Calculated properties

At the hybrid DFT (HSE06) level, rhombohedral RaPbCl₆ [R3̄] shows an E_form of -1.39 eV per atom.

At the hybrid DFT (HSE06) level, MoPd7 [I4/mmm] (-0.75% biaxial strain in the (100) plane) shows a density of states within about 0.2 eV of the Fermi energy of 0.637 states/eV per atom, an energy difference ΔE with respect to the unstrained lattice of 1.275 meV atom⁻¹ and a mean in-plane normal stress in the tension-positive convention of -1.750 GPa.

At the GLLB-SC level, monoclinic Cd₆S₂Se₃Te [Pm] (+1.6% uniaxial strain along [001], other dimensions held) shows a hole conductivity effective mass (directional harmonic mean) of 0.309 m0.

According to DFT (LDA), Sc2CoAl [P4/mmm] has a lowest zone-centre optic mode frequency (negative when imaginary) of 152.7 1/cm.